{"compound": "m-hafnium(IV) oxide", "system": "complex of an oxygen vacancy and aluminum replacing hafnium, charge +2, spin 1/2, on the O site with 3 Hf at a mean 2.08 Å, about C1 symmetry, nucleus: Hf with 7 O at 2.03 to 2.26 Å, 4.32 Å from the atom with the most spin", "method": "HSE06 hybrid DFT", "remark": "the isotropic part lacks core polarization", "smallest-magnitude principal value of the ¹⁷⁷Hf hyperfine tensor [MHz]": 3.93, "intermediate-magnitude principal value of the ¹⁷⁷Hf hyperfine tensor [MHz]": 4.02, "¹⁷⁷Hf principal hyperfine coupling constant (largest in magnitude) [MHz]": 8.05}